Calculated properties

When interstitial Co in 4H-SiC (P63mc) (4H polytype, charge +1, spin 1, about C3v symmetry, nucleus: Si with 4 C at 1.87 to 1.88 Å, 3.96 Å from the atom with the most spin, mean of 3 alike) is calculated with DFT-HSE06 (remark: the isotropic part lacks core polarization), the isotropic part of the ²⁹Si hyperfine tensor is -16.6 MHz and the anisotropic ²⁹Si hyperfine constant b (A∥ = a + 2b) is -1.85 MHz.
We ran DD-PBE0 on HSE06 geometries on the point defect Ta_{Si} in diamond cubic silicon (Fd-3m, #227) (charge -1, spin 1, about Td symmetry, nucleus: Si with 4 Si at 2.34 to 2.36 Å, 3.89 Å from the atom with the most spin, mean of 12 alike) (remark: the isotropic part lacks core polarization) and found that its isotropic part of the ²⁹Si hyperfine tensor is -28.0 MHz and its anisotropic ²⁹Si hyperfine constant b (A∥ = a + 2b) is -0.65 MHz.